Computed values

crystal  space group  system  theory  remark  result
Al4Ga3As7  R3m  shear strain of +1.5% between the [1-100] and [0001] directions  PET-MAD-S 1.6 (machine-learned potential)  -  E(ε) − E(0) 0.590 meV/atom; shear stress component 0.547 GPa
WMo3S8  -  sheet, +1.5% uniaxial strain along a shortest lattice vector  Stillinger-Weber (force field)  -  E(ε) − E(0) 2.006 meV/atom; uniaxial stress (tension positive) 1.504 N/m
betaII-Li3VO4  -  uniaxial [010] strain of +1.6%  GGA-PBE  -  E(ε) − E(0) 0.637 meV/atom; tension-positive uniaxial stress 1.391 GPa
Ag2ZnC4N4S4  C2/c  +1.5% uniaxial strain along [100]  GGA-PBEsol  -  E(ε) − E(0) 0.365 meV/atom; tension-positive uniaxial stress 0.429 GPa
TaSbV2O10  P4  biaxial ε∥ = -0.8%, (001) plane  GGA-PBEsol  -  E(ε) − E(0) 0.991 meV/atom; average in-plane stress (σxx + σyy)/2 (tensile > 0) -1.104 GPa
Cu2InGaSe4  I-4  biaxial ε∥ = -2%, (001) plane  DFT-LDA  -  E(ε) − E(0) 4.387 meV/atom; average in-plane stress (σxx + σyy)/2 (tensile > 0) -1.579 GPa
GeBiSb3Te7  P3m1  biaxial ε∥ = -2.4%, (0001) plane  rev-vdW-DF2  -  E(ε) − E(0) 8.369 meV/atom; average in-plane stress (σxx + σyy)/2 (tensile > 0) -1.790 GPa
TiSiO4  Cmmm  uniaxial [001] strain of -1%  DFT-LDA  -  E(ε) − E(0) 1.369 meV/atom; tension-positive uniaxial stress -4.974 GPa
Zr2OsCu  P4/mmm  uniaxial [110] strain of +1.6%  SevenNet-l3i5 (machine-learned potential)  -  E(ε) − E(0) 1.593 meV/atom; tension-positive uniaxial stress 1.788 GPa
Zr10CrSb5  I422  uniaxial [110] strain of +2%  PET-OMAD-S (machine-learned potential)  -  E(ε) − E(0) 4.030 meV/atom; tension-positive uniaxial stress 3.031 GPa
TiGeO4  Cmmm  (100) plane strained biaxially by +2%, remaining dimensions unchanged  PBE+U  -  E(ε) − E(0) 13.63 meV/atom; average in-plane stress (σxx + σyy)/2 (tensile > 0) 9.854 GPa
ZrTi4N5  C2/m  -3% uniaxial strain along [010]  GFN1-xTB (tight binding)  -  E(ε) − E(0) 8.490 meV/atom; tension-positive uniaxial stress -11.20 GPa
PbPt2S2Te  P-4m2  biaxial ε∥ = +1.6%, (100) plane  PET-OMAD-S (machine-learned potential)  -  E(ε) − E(0) 3.862 meV/atom; average in-plane stress (σxx + σyy)/2 (tensile > 0) 1.537 GPa
ordered Sn0.125Ge0.125Si0.75  R3m  biaxial ε∥ = +2.4%, (0001) plane  SevenNet-0 (machine-learned potential)  -  E(ε) − E(0) 10.66 meV/atom; average in-plane stress (σxx + σyy)/2 (tensile > 0) 3.083 GPa
ordered W0.75Mo0.25O3  P4mm  (001) plane strained biaxially by +2%, remaining dimensions unchanged  GGA-PBEsol  doubtful  E(ε) − E(0) 17.25 meV/atom
Al3P2As  P3m1  shear strain of +2.25% between the [11-20] and [1-100] directions  GFN1-xTB (tight binding)  -  E(ε) − E(0) 1.303 meV/atom; shear stress component 0.866 GPa
CuAu-ordered In0.5Ga0.5Sb  P-4m2  under uniaxial strain of +2.4% in the [100] direction, other dimensions fixed  GGA-PBEsol  -  E(ε) − E(0) 4.119 meV/atom; tension-positive uniaxial stress 1.835 GPa
Al3NPAs  P3m1  -0.75% uniaxial strain along [0001]  vdW-DF-cx  -  E(ε) − E(0) 0.370 meV/atom; tension-positive uniaxial stress -1.062 GPa
GeSi7  C2/m  +1.5% biaxial strain in the (010) plane, other dimensions held  r²SCAN  doubtful  E(ε) − E(0) 6.526 meV/atom
cubic CsPbF3  Pm-3m  uniaxial [001] strain of -0.5%  CHGNet 0.3.0+D3(BJ) (machine-learned potential)  -  E(ε) − E(0) 0.193 meV/atom; tension-positive uniaxial stress -0.498 GPa
Sn2Ge3SiN8  Cm  (001) plane strained biaxially by +1.5%, remaining dimensions unchanged  r²SCAN  -  E(ε) − E(0) 8.608 meV/atom; average in-plane stress (σxx + σyy)/2 (tensile > 0) 8.171 GPa
ordered GaP0.5As0.5  Cm  biaxial ε∥ = -1%, (100) plane  GFN1-xTB (tight binding)  -  E(ε) − E(0) 1.916 meV/atom; average in-plane stress (σxx + σyy)/2 (tensile > 0) -1.317 GPa
ordered Ga0.5Al0.5P  R3m  shear strain of +1.2% between the [0001] and [1-100] directions  GFN1-xTB (tight binding)  -  E(ε) − E(0) 0.314 meV/atom; shear stress component 0.363 GPa
Ni4MnCu3  I4/mmm  biaxial ε∥ = +1%, (001) plane  MACE-MPA-0 (machine-learned potential)  -  E(ε) − E(0) 1.178 meV/atom; average in-plane stress (σxx + σyy)/2 (tensile > 0) 1.572 GPa
CsHgBr3  Pm-3m  -3% uniaxial strain along [111], other dimensions held  GGA-PBEsol  -  E(ε) − E(0) 4.129 meV/atom; tension-positive uniaxial stress -1.281 GPa
Ge2Bi2Te5  Cm  uniaxial [010] strain of -2%  SevenNet-l3i5 (machine-learned potential)  -  E(ε) − E(0) 4.269 meV/atom; tension-positive uniaxial stress -2.080 GPa
NiAs-type MgTe  -  (10-10) plane strained biaxially by +2%, remaining dimensions unchanged  GGA-PBEsol  -  E(ε) − E(0) 7.120 meV/atom; average in-plane stress (σxx + σyy)/2 (tensile > 0) 2.138 GPa
ordered Ge0.875Si0.125  R3  shear strain of +0.75% between the [0001] and [1-100] directions  Tersoff (force field)  -  E(ε) − E(0) 0.142 meV/atom; shear stress component 0.287 GPa
3C-SiC  F-43m  +3% biaxial strain in the (001) plane, other dimensions held  PET-OMat-S (machine-learned potential)  -  E(ε) − E(0) 27.45 meV/atom; average in-plane stress (σxx + σyy)/2 (tensile > 0) 13.14 GPa
α-GaPO4  -  biaxial ε∥ = +1.5%, (0001) plane  GGA-PBE  -  E(ε) − E(0) 0.845 meV/atom; average in-plane stress (σxx + σyy)/2 (tensile > 0) 0.974 GPa
HfWO5  Pmn21  -1.5% uniaxial strain along [001], other dimensions held  PET-OMAD-S (machine-learned potential)  -  E(ε) − E(0) 2.853 meV/atom; tension-positive uniaxial stress -4.333 GPa
ordered Ge0.25Si0.75  P3m1  (0001) plane strained biaxially by +2.4%, remaining dimensions unchanged  PET-OMat-S (machine-learned potential)  -  E(ε) − E(0) 14.60 meV/atom; average in-plane stress (σxx + σyy)/2 (tensile > 0) 4.453 GPa